Simulation summary

When Rh_Si at the perfect screw dislocation in Si (elemental silicon) (space group Fd-3m) (Burgers vector 1/2⟨110⟩, line along ⟨110⟩, core structure: glide set, reconstructed with a double period, one defect per 15.4 Å of line) is calculated with HSE06 on r²SCAN geometries (remark: the same calculation in r2SCAN missed its lab check), the segregation energy from the bulk (charge state +1) to the dislocation core (charge state -1), Fermi level at mid-gap, sign chosen so that positive means attraction is 1.19 eV, the binding energy to the dislocation in charge state 0 (positive = attractive) is 0.85 eV and the binding energy to the dislocation in charge state -1 (positive = attractive) is 1.50 eV.
We ran DFT (r2SCAN) on oxygen replacing carbon at the silicon-core 90° Shockley partial basal dislocation in SiC (carborundum) (space group P6_3mc) (4H polytype, Burgers vector 1/3⟨1-100⟩, line along ⟨11-20⟩, glide plane (0001), core structure: glide set, with the single-period reconstruction, one defect per 12.3 Å of line) (remark: this method missed its lab check in Si; the clean core has a lower form, which was corrected for) and found that its segregation energy from the bulk (charge state +2) to the dislocation core (charge state +1), Fermi level at mid-gap, sign chosen so that positive means attraction is 1.21 eV, its binding energy to the dislocation in charge state +2 (positive = attractive) is 0.72 eV, its binding energy to the dislocation in charge state +1 (positive = attractive) is 1.61 eV and its binding energy to the dislocation in charge state 0 (positive = attractive) is 2.30 eV.